Simulation summary

Task: estimate the PBEsol result for the (010) Ti2V3Si4 surface (P21/c) (6.4 Å slab).
Answer: γ_surf 2.78 J/m^2

Task: estimate the PBEsol result for the (100) BaZn2Sb2 surface (P4/nmm) (7.6 Å slab).
Answer: γ_surf 0.47 J/m^2

Task: estimate the BEEF-vdW result for the (001) Mg3RhGa2 surface (Immm) (7.7 Å slab) (remark: doubtful: it includes the strain energy of another functional's geometry).
Answer: γ_surf 0.75 J/m^2

Task: estimate the vdW-DF2 result for the (110) La4RuAu surface (C2/c) (13.9 Å slab) (remark: doubtful: it includes the strain energy of another functional's geometry).
Answer: γ_surf 0.71 J/m^2

Task: estimate the r2SCAN result for the (010) surface of Sc3TeSe (P21/m) (5.8 Å film) (remark: doubtful: the cell's symmetry or starting geometry may have kept it from a lower structure).
Answer: γ_surf 1.06 J/m^2

Q: What does PBEsol give for the (100) surface of Sc2FeAl4Ge2 (I4/mmm) (4.0 Å film)?
A: The γ_surf is 1.60 J/m^2.

Task: estimate the r2SCAN result for the (001) Mg2CuAs2O8 surface (P-1) (18.6 Å slab).
Answer: γ_surf 0.53 J/m^2

Q: What does HSE06 give for the (110) TiRhCuSn surface (F-43m) (6.6 Å slab) (remark: doubtful: it includes the strain energy of another functional's geometry)?
A: The γ_surf is 1.60 J/m^2.

Q: What does r2SCAN give for the (001) surface of ZrCoSi (Pnma) (7.0 Å film)?
A: The γ_surf is 2.67 J/m^2.

Task: estimate the MS1 result for the (010) SrScCuTe3 surface (P21/m) (8.4 Å slab) (remark: doubtful: it includes the strain energy of another functional's geometry).
Answer: γ_surf 0.49 J/m^2

Q: What does HSE12s+SOC give for the (100) FrLiPo surface (P4/nmm) (15.4 Å slab) (remark: doubtful: it includes the strain energy of another functional's geometry)?
A: The γ_surf is 0.21 J/m^2.

Q: What does LDA give for the (110) surface of La2ScZn (P4mm) (10.0 Å film) (remark: doubtful: it includes the strain energy of another functional's geometry)?
A: The γ_surf is 0.97 J/m^2.

Task: estimate the HISS result for the (100) Pb4CdS5 surface (Immm) (8.2 Å slab) (remark: doubtful: it includes the strain energy of another functional's geometry).
Answer: γ_surf 0.30 J/m^2

Q: What does PET-OMat-S (machine-learned potential) give for the (010) surface of V5Ir (Cmmm) (12.5 Å film)?
A: The γ_surf is 3.03 J/m^2.

Q: What does r2SCAN give for the (100) orthorhombic perovskite NaCoF3 surface (8.4 Å slab) (remark: not the ground state)?
A: The γ_surf is 0.65 J/m^2.

Q: What does r2SCAN give for the (101) Ir2Ni surface (I4/mmm) (10.4 Å slab)?
A: The γ_surf is 2.79 J/m^2.

Q: What does PET-MAD-S 1.6 (machine-learned potential) give for the (010) Th2Al2C3 surface (Pnnm) (5.8 Å slab)?
A: The γ_surf is 2.08 J/m^2.

Task: estimate the r2SCAN result for the (110) ZrAu2Ga surface (Fm-3m) (4.6 Å slab).
Answer: γ_surf 1.07 J/m^2

Q: What does r²SCAN+SOC give for the (001) surface of Ta5Ru6Pt (Immm) (12.7 Å film) (remark: doubtful: it includes the strain energy of another functional's geometry)?
A: The γ_surf is 2.89 J/m^2.

Task: estimate the PET-OMat-S (machine-learned potential) result for the (010) Mg2Zn3SSe4 surface (Cm) (4.0 Å slab).
Answer: γ_surf 0.30 J/m^2

Q: What does HSE06 give for the (110) Ti8Nb surface (I4/mmm) (6.1 Å slab) (remark: doubtful: it includes the strain energy of another functional's geometry)?
A: The γ_surf is 1.79 J/m^2.

Task: estimate the HISS+SOC result for the (010) surface of Zr2PtGe (P21/m) (7.8 Å film) (remark: doubtful: it includes the strain energy of another functional's geometry).
Answer: γ_surf 2.01 J/m^2

Task: estimate the PET-MAD-S 1.6 (machine-learned potential) result for the (001) RuGeSi surface (P4/nmm) (21.5 Å slab).
Answer: γ_surf 0.99 J/m^2

Task: estimate the rev-vdW-DF2 result for the (110) MgGeN2 surface (I-42d) (10.0 Å slab) (remark: doubtful: it includes the strain energy of another functional's geometry).
Answer: γ_surf 1.97 J/m^2

Q: What does HSE06 give for the (11-20) InAl3P2Sb2 surface (P3m1) (10.4 Å slab)?
A: The γ_surf is 0.53 J/m^2.

Q: What does MEAM (force field) give for the (100) V7Co surface (I4/mmm) (10.3 Å slab)?
A: The γ_surf is 2.50 J/m^2.

Q: What does PBEsol+U give for the (110) Mg3Gd surface (Fm-3m) (7.7 Å slab) (remark: not the ground state; doubtful: it includes the strain energy of another functional's geometry)?
A: The γ_surf is 0.97 J/m^2.

Task: estimate the PBEsol result for the (10-10) surface of UAu2 (P6/mmm) (12.4 Å film) (remark: not the ground state).
Answer: γ_surf 1.70 J/m^2

Q: What does MACE-MPA-0 (machine-learned potential) give for the (100) LaMnRuP2 surface (I-4m2) (8.0 Å slab)?
A: The γ_surf is 1.37 J/m^2.

Task: estimate the HSE12s result for the (001) Au5Zn2Al2 surface (C2/m) (20.7 Å slab) (remark: doubtful: it includes the strain energy of another functional's geometry).
Answer: γ_surf 0.73 J/m^2

Task: estimate the PBEsol result for the (11-20) Sc4Ag2ZnGa surface (R-3m) (11.8 Å slab).
Answer: γ_surf 1.35 J/m^2

Task: estimate the LDA result for the (100) surface of RbMgBi (P4/nmm) (7.4 Å film) (remark: doubtful: it includes the strain energy of another functional's geometry).
Answer: γ_surf 0.48 J/m^2